SiC (P63mc), Ge_Si at the C core of the vacancy-type Frank partial, polytype 4H, Burgers vector b = 1/4[0001], line sense ⟨11-20⟩, fault lying in (0001), best core structure located, defects 12.3 Å apart along the core
functional: r2SCAN
Ge nearest-neighbour distance at the dislocation core (q = 0): 1.95 Å
Löwdin Q(Ge), core site, charge state 0: 0.56 e
distance of the lowest-energy site from the dislocation core centre, charge state 0: 2.7 Å
Voronoi excess volume, before segregation, of its most favourable core site at charge 0: 10.4 %

Si (Fd-3m), germanium on the silicon site at the undissociated screw dislocation, Burgers vector 1/2⟨110⟩, line along ⟨110⟩, core structure: glide set, reconstructed with a double period, one defect per 15.4 Å of line
functional: r2SCAN
Ge nearest-neighbour distance at the dislocation core (q = 0): 2.40 Å
Löwdin Q(Ge), core site, charge state 0: -0.09 e
distance of the lowest-energy site from the dislocation core centre, charge state 0: 2.8 Å
Voronoi excess volume, before segregation, of its most favourable core site at charge 0: 4.8 %